{"formula": "N/CoSi2(111) (fluorite, Si-terminated, 6.8 N atoms/nm², random deposition + anneal)", "case": "mean over 2 realizations, cleaved with the outermost layer 0.77 Å above the underlying (Co) layer, in-plane cell area 147 Å²", "xc": "r2SCAN", "remark": "some of the deposited atoms didn't stay", "average interfacial Co-N bond length (added atoms to substrate) [Å]": 2.06, "average interfacial Si-N bond length (added atoms to substrate) [Å]": 1.79}